Simulation summary

Crystal & Space group & Theory & Real dielectric function ε$_1$(633 nm) & Optical dielectric constant (imaginary part, 633 nm) \\
\hline
intermetallic Ca$_3$Mg$_2$Pt$_3$In & Amm2 & DFT-r2SCAN & -9.4 & 16 \\
intermetallic Sc$_2$PtZn$_2$ & Cmmm & DFT-r2SCAN & -4.8 & 12 \\
intermetallic Co$_2$Ni$_3$ & I4/mmm & DFT-r2SCAN & -9.4 & 24 \\
intermetallic NbMoPt$_{14}$ & P4/mmm & DFT-r2SCAN & -17 & 36 \\
La$_4$Bi$_2$PSe & P2/m & r2SCAN+rVV10 & 8.5 & 7.1 \\
O3-NaTiS2 & R-3m & DFT-r2SCAN & 5.8 & 0.64 \\
intermetallic Ca$_4$Mg$_3$Cu$_2$ & C2/m & DFT-r2SCAN & -10 & 6.6 \\
intermetallic Sr$_2$Ag$_7$In & P-4m2 & DFT-r2SCAN & -14 & 8.1 \\
intermetallic Ca$_4$PdAu & P4/mmm & DFT-r2SCAN & -14 & 14 \\
intermetallic Sc$_4$Ru$_3$Ir & I4/mmm & DFT-r2SCAN & 4.2 & 10 \\
intermetallic Pd$_3$Ag$_8$ & C2/m & DFT-r2SCAN & -7.3 & 11 \\
intermetallic Mo$_2$Rh$_2$Pt & C2/c & DFT-r2SCAN & -0.97 & 41 \\
HfTiCN & R3m & DFT-r2SCAN & 0.82 & 4.5 \\
intermetallic Tb$_2$Ni$_2$Sn & P4/mbm & DFT-r2SCAN & -3.1 & 19 \\
intermetallic LaCo$_3$Cu$_2$ & P6/mmm & DFT-r2SCAN & 4.4 & 29 \\
Sc2Pd2Sn & R-3m & DFT-r2SCAN & 2.5 & 23 \\
BaPt & Cmcm & DFT-r2SCAN & 5.8 & 13 \\
Ni$_5$AlSi$_2$ (nickel aluminum silicide) & Pbam & DFT-r2SCAN & -5.1 & 18 \\
GaZr$_5$S$_8$ (gallium zirconium sulfide) & C2/m & DFT-r2SCAN & 2.6 & 4.0 \\
La$_2$PdCuGe$_4$ (lanthanum palladium copper germanide) & Amm2 & DFT-r2SCAN & -1.0 & 18 \\
intermetallic TaFe$_4$Ru & F-43m & DFT-r2SCAN & 5.2 & 30 \\
intermetallic La$_2$Rh$_2$Ga & Cmce & DFT-r2SCAN & 1.7 & 21 \\
hexagonal Ti4AuInN2 & P-6m2 & DFT-r2SCAN & 0.41 & 20 \\
intermetallic Pd$_7$In$_3$ & C2/m & DFT-r2SCAN & -11 & 21 \\